DFT results

dried amorphous SiO2, with strained, exposed Si and 1.4 free OH per nm², band of the Si-O stretch of O bonded to Hf and Si (mixed with the Hf-O stretch of O bonded to Hf and Si; one mode per cell) at the reacting site after the step O-H* + HfCl4 → O-HfCl3* + HCl, 1.5 nm² cell by r2SCAN+rVV10 (remark: such values missed their lab check in r2SCAN+rVV10; one small patch, and a learned potential made the glass; the product may have lower forms) => harmonic vibrational frequency 1027 cm^-1
amorphous HfO2 with 6.7 OH per nm², band of the bend of OH bonded to two Hf (the 3rd highest in wavenumber of 5 such; 3 modes per cell), 1.2 nm² cell by rev-vdW-DF2 (remark: such values missed their lab check in r2SCAN+rVV10; one small patch, and a learned potential made the glass) => intensity-weighted mean harmonic frequency 777 cm^-1
GaN, N-site Si, charge 0, Cs but nearly C3v symmetry, local vibrational mode: the 3rd highest of 3, in a phonon gap by r²SCAN (remark: its lab check passed, but had no case like this) => harmonic frequency 400 cm^-1, harmonic wavenumber for ²⁸Si → ³⁰Si isotopic substitution at the Si atom of the defect 393 cm^-1
Si(100)-(2×1)-H phase with all dimers doubly occupied as H–Si–Si–H, band of the Si-H stretch of SiH bonded to three Si (one mode per cell) at the reacting site before the step Si-H* + Hf(NEtMe)4 → Si-NEtMe* + HfH(NEtMe)3, cell covering 1.2 square nanometres by r2SCAN+rVV10 => harmonic vibrational frequency 2156 cm^-1, fundamental frequency in the Morse oscillator model 2075 cm^-1, harmonic vibrational frequency upon H-to-D isotopic substitution 1551 cm^-1
ZnGaInO<sub>4</sub> (space group P2/m), Ga-site Si paired with antisite Zn on the Ga sublattice, Ga and Zn ordered in rows, charge 0, C1 symmetry, local vibrational mode: the 3rd highest of 4, mostly of atoms other than the defect's Si by HSE06 at r2SCAN's lattice (remark: its lab check passed, but had no case like this) => harmonic frequency 815 cm^-1
alpha-Al<sub>2</sub>O<sub>3</sub>, O-site C paired with H at an interstitial site, charge -1, C1 symmetry, local vibrational mode: the 2nd highest of 4, a bend or wag of H across its bond to C by r²SCAN => harmonic frequency 1164 cm^-1
beta-Si<sub>3</sub>N<sub>4</sub> (space group P6<sub>3</sub>/m), Si-site C paired with Si-site C, charge -4, C1 but nearly Cs symmetry, local vibrational mode: the highest of 5 found about its light atoms, an asymmetric N-C-C stretch by HSE06 at r2SCAN's lattice (remark: the structure may be metastable in r2SCAN; further local modes may be missing) => harmonic frequency 2276 cm^-1
clean W(110), band of the up-and-down vibration of H bonded to three W (mixed with the in-plane vibration of H bonded to three W; one mode per cell) at the reacting site before the step Cl* + H* → HCl (earlier: HCl dissociates at a bond to H), cell covering 1.1 square nanometres by GGA-PBEsol (remark: such values missed their lab check in r2SCAN+rVV10) => harmonic vibrational frequency 1225 cm^-1
clean Ru(0001), band of the torsion of CH3 bonded to N (mixed with the skeletal bend at N bonded to two C, Hf and Ru; rock of CH3 bonded to N; the higher in wavenumber of 2 such; one mode per cell) at the reacting site after the step Hf(NMe2)4 → Hf(NMe2)3* + NMe2*, cell covering 1.0 square nanometres by r2SCAN+rVV10 (remark: such values missed their lab check in r2SCAN+rVV10; the product may have lower forms) => harmonic vibrational frequency 438 cm^-1, harmonic vibrational frequency upon H-to-D isotopic substitution 380 cm^-1
H-covered Ge(001)-2×1, with its top layer of Si, band of the Si-H stretch of SiH2 bonded to two Ge (4 modes per cell) at the reacting site before the step H* + H* → H2(g) (with both atoms from the first of two neighbouring top atoms that aren't dimerised (SiH-H and SiH-H); each site atom also has an outer H), cell covering 2.6 square nanometres by r2SCAN+rVV10 => intensity-weighted mean harmonic frequency 2169 cm^-1, fundamental frequency in the Morse oscillator model 2090 cm^-1, harmonic vibrational frequency upon H-to-D isotopic substitution 1559 cm^-1
bare AlN(10-10), band of the antisymmetric N-C stretch of CH3 bonded to N (mixed with the skeletal bend at Al bonded to four N; one mode per cell) at the reacting site after the step SiMe3(NMe2) → SiMe3* + NMe2*, cell covering 0.9 square nanometres by rev-vdW-DF2 (remark: the product may have lower forms) => harmonic vibrational frequency 1143 cm^-1
gaseous BiCl3⁻, doublet, anion of: bismuth trichloride by ωB97X-D3(BJ) => harmonic vibrational frequency of mode 1 of 6 (ascending order) 27 cm^-1, harmonic vibrational frequency of mode 2 of 6 (ascending order) 45 cm^-1, harmonic vibrational frequency of mode 3 of 6 (ascending order) 83 cm^-1, harmonic vibrational frequency of mode 4 of 6 (ascending order) 208 cm^-1, harmonic vibrational frequency of mode 5 of 6 (ascending order) 245 cm^-1, harmonic vibrational frequency of mode 6 of 6 (ascending order) 308 cm^-1